Simulation summary

Q: What does PBEsol give for ZrGe2 in P6222?
A: The calculated Eg is 0.00 eV.
Experiment gives ZrGe2 (oC12 (ZrSi2), Cmcm) a band gap of 0 eV (a metal, no gap).

Task: estimate the PBEsol+DMFT result for MoV2SrO8 in C2/m (-0.75% biaxial strain in the (010) plane).
Answer: calculated Eg 0.00 eV

Task: estimate the HSE06 result for C5H10N2Te2 in C2/c (at 6 GPa).
Answer: calculated Eg 1.70 eV

Task: estimate the HSE06+D3(BJ) result for C20H12F2N4O4 in C2/c (+1.5% biaxial strain in the (100) plane).
Answer: calculated Eg 2.51 eV

Task: estimate the LDA result for Sc2Y2GaP5 in R-3m.
Answer: calculated Eg 0.00 eV

Q: What does optB86b-vdW give for La3MgS in Pmmm?
A: The calculated Eg is 0.00 eV.

Task: estimate the HSE06 result for NiNb2 in Cmmm (Cmmm order).
Answer: calculated Eg 0.00 eV

Task: estimate the HSE06 result for SrIr2B2 in Fddd.
Answer: calculated Eg 0.00 eV

Task: estimate the HSE06 result for Sn2Cu3Pd4 in C2/m (+1% biaxial strain in the (100) plane).
Answer: calculated Eg 0.00 eV

Q: What does PBEsol give for MnMoTaV in P42/mmc?
A: The calculated Eg is 0.00 eV.

Task: estimate the LDA (VWN) result for PtReS3Se in P3m1.
Answer: calculated Eg 0.00 eV

Q: What does HSE06 give for ordered AlP0.4As0.6 in I-4m2 (at 1 GPa)?
A: The calculated Eg is 2.12 eV.

Task: estimate the HSE06+D3 result for ordered PtS1.6Se0.4 in P-3m1.
Answer: calculated Eg 1.15 eV

Task: estimate the HSE06 result for Zn4Ag4Cu in I4/mmm (on the lattice of AuAg4Zn4).
Answer: calculated Eg 0.00 eV

Task: estimate the PBEsol+DMFT result for rutile VO2 in P42/mnm (+2.4% shear strain between [110] and [001]).
Answer: calculated Eg 0.00 eV
Measurements on unstrained VO2 (P21/c) find a band gap of 0.6 eV.

Q: What does mTASK give for SnTiS2Se2 in P-3m1?
A: The calculated Eg is 0.85 eV.